Computed values

[HSE06] Zn5CdS5Se in Cm: calculated widest gap near the Fermi level = 2.527 eV, calculated gap between filled and empty levels = 2.527 eV
[r2SCAN+rVV10] Au6Ag5Cu intermetallic in Immm, (001) face, 18.2 Å slab: surface energy = 1.35 J/m²
[DD-r2SCANH] berndtite (SnS2) in P-3m1, Pd atom occupying a Sn lattice site, sublattice concentration 1/9: calculated widest gap near the Fermi level = 2.224 eV, calculated gap between filled and empty levels = 2.224 eV [experimental value: SnS2 (P-3m1): band gap = 2.1 eV (n-type)]
[PBEsol] Nb3Ta2CN4 in P-6m2, Zr atom occupying a Nb lattice site (site 2 of 2), sublattice concentration 1/12: density of states within about 0.4 eV of the Fermi level = 0.361 states/eV per atom
[OFR2] SrAgAl6 intermetallic in P4/mmm: density of states within about 0.4 eV of the Fermi level = 0.268 states/eV per atom
[PBEsol] Fe3Co3Ni intermetallic in R3m: calculated band gap = 0.00 eV
[HSE03] CeO in Fm-3m: calculated band gap = 0.00 eV
[rev-vdW-DF2] B2 RuSi: density of states within about 0.4 eV of the Fermi level = 0.167 states/eV per atom
[LDA] CaPtPdGa2 intermetallic in I-4m2, neutral Pd vacancy, 25 atoms per supercell: density of states within about 0.4 eV of the Fermi level = 0.459 states/eV per atom
[r²SCAN] γ-VH2 in Fm-3m, neutral O interstitial, 24-atom cell (remark: doubtful): largest shift of a host atom = 2.109 Å
[HSEsol] BeHg4Te5 (beryllium mercury telluride) in Cm, (010) face, 6.7 Å slab: electron affinity = 3.88 eV
[r2SCAN+SOC] SnHgS2 (tin mercury sulfide) in P-1, (010) face, 10.4 Å slab: work function = 5.26 eV